compound & symmetry & method & remark & result \\
\hline
ScNi$_{15}$Zn$_{4}$ & P4/mmm & r2SCAN & - & 3d-projected local density of states at the Fermi level per eV per scandium atom 0.30; 3d-projected local density of states at the Fermi level per eV per nickel atom 0.67; 3d-projected local density of states at the Fermi level per eV per zinc atom 0.023 \\
MnSc$_{2}$O$_{4}$ & Fd$\bar{3}$m & r2SCAN+U shifted to the HSE06 gap & - & refractive index in the long-wavelength limit 1.96; optical dielectric constant 3.82; real part of the complex refractive index at 589 nm 1.99; V$_{d}$ 36; absorption threshold for vertical transitions at α = 1 μm⁻¹ 5.16 eV; calculated absorption onset energy minus bandgap 0.55 eV \\
Li$_{5}$ScSn$_{6}$ & P2/m & r2SCAN & - & mean atomic volume 20.8 Å^3/atom \\
RbCuBr$_{3}$ & I4/mmm & r2SCAN+U+rVV10 & - & real permittivity ε′ at 633 nm 0.85; imaginary part of the dielectric function at 633 nm 2.6 \\
Pd$_{2}$AgAl$_{8}$ & C2/m & r2SCAN & - & elastic stiffness constant C$_{11}$ 200 GPa; elastic stiffness constant C$_{12}$ 79.8 GPa; elastic stiffness constant C$_{13}$ 72.8 GPa; elastic stiffness constant C$_{22}$ 153 GPa; elastic stiffness constant C$_{23}$ 77.2 GPa; elastic stiffness constant C$_{33}$ 204 GPa \\
V$_{2}$RhPt$_{5}$ & Amm2 & r2SCAN & - & K$_{0}$ 258 GPa \\
Sr$_{5}$AgGa$_{2}$ & I4/mcm & r2SCAN & - & mean atomic volume 35.7 Å^3/atom \\
CaYbNBr & R3m & r2SCAN & - & 4p-projected electron count per Br site in the occupied bands 5.5; centre of gravity of the occupied Br 4p states with respect to the top of the valence band -6.47 eV \\
NbIr$_{8}$ & I4/mmm & r2SCAN & - & formation enthalpy -0.25 eV atom⁻¹ \\
Heusler Rh$_{2}$CuSn & - & r2SCAN & metallic, and in good metals electrons carry most of the heat & electronic thermal conductivity κ$_{e}$ at room temperature estimated using the Wiedemann-Franz law 150 W/m·K; Pugh's ductility index (B/G) 2.77; longitudinal elastic wave velocity (v$_{l}$) 5.18 km s⁻¹; transverse sound velocity 2.56 km s⁻¹; mean acoustic wave velocity 2.87 km s⁻¹; θ$_{Debye}$ 350 K; minimum phonon thermal conductivity 0.96 W/m·K \\
FePd$_{4}$Zn$_{3}$ & P4/mmm & r2SCAN & - & average QTAIM charge of Fe 0.65 e; average QTAIM charge of Pd -0.51 e; average QTAIM charge of Zn 0.46 e \\
BaCaTiO$_{4}$ & P2$_{1}$/m & r2SCAN & - & average Bader volume of Ba 25.8 Å³; average Bader volume of Ca 12.4 Å³; average Bader volume of Ti 8.0 Å³; average Bader volume of O 17.9 Å³ \\